Calculated properties

crystal	space group	system	theory	remark	result
orthorhombic hafnium dioxide	Pca2$_1$, No. 29	polar orthorhombic, axes b < c < a, uniaxial tension along [001], other stresses relaxed	RPBE	-	true tensile stress (at 1% tensile strain) 3.26 GPa; true tensile stress (at 2.5% tensile strain) 8.06 GPa; true tensile stress (at 3.8% tensile strain) 11.8 GPa; true tensile stress (at 4.4% tensile strain) 13.6 GPa; true tensile stress (at 5% tensile strain) 15.0 GPa
VN/Al$_{0.86}$B$_{0.14}$N/VN stack in short circuit ((0001)-oriented wurtzite film, V-terminated (111) electrodes)	-	monodomain film with 8 cation planes, chemically ordered with the minority cation in zigzag chains, lattice mismatch taken up by straining the rocksalt VN	PBEsol with a finer k-mesh on r2SCAN+rVV10 geometries	the same calculation in HSE06 missed its lab check; an interface reacted; sensitive to spin	electron barrier (interface that the polarization points away from) 1.84 eV; electron barrier (interface that the polarization points toward) 2.05 eV; hole barrier (interface that the polarization points away from) 2.58 eV; hole barrier (interface that the polarization points toward) 2.38 eV
4H-carborundum	-	Mg dopant on a Si site paired with a native C interstitial, Si site with quasi-cubic stacking, spin magnetic moments of 0 μB in the +2 charge state and 1 μB in the +1 charge state, with the +2 state in a metastable atomic configuration	DFT-r2SCAN	it has rearranged away from the named sites; the same atoms are lower as another defect; this method missed its lab check	transition level above valence band (+2/+1) 0.04 eV; transition level below conduction band (+2/+1) 2.57 eV
freestanding (100)-oriented tetragonal Hf$_{0.5}$Zr$_{0.5}$O$_2$ (P42/nmc) thin film with a thickness of 12 cation layers	-	indexed with a = 3.6 Å, b = 3.6 Å, c = 5.2 Å, alternating Hf/Zr layers, no adsorbates	r2SCAN+rVV10	not checked against measurements; the k-mesh can miss a band edge	ionisation energy (mean of both faces) 5.89 eV; electron affinity (mean of both faces) 1.90 eV; calculated band gap (counting any surface states) 3.98 eV